DFT results

Formula	Space group	Case	Theory	Result
Tl2VClF5	I4mm	-	DFT (r2SCAN)	DOS within ~0.4 eV of EF 0.314 states/eV per atom; spin polarization P close to the Fermi level 100 %; largest on-site spin moment 1.013 μ_B
CSi₇	C2/m	(100) surface plane, 7.5 Å thick film	DFT (PBEsol)	WF 4.82 eV